Compound & Space group & Method & Result \\
\hline
CoAs2O4 & P42/m & r²SCAN+U & bulk modulus B_0 66 GPa \\
PtInF6 & P-1 & r²SCAN & elastic tensor component C24 -16.1 GPa; elastic tensor component C25 -1.8 GPa; elastic tensor component C26 1.0 GPa; elastic tensor component C34 -7.1 GPa; elastic tensor component C35 3.4 GPa; elastic tensor component C36 -1.9 GPa \\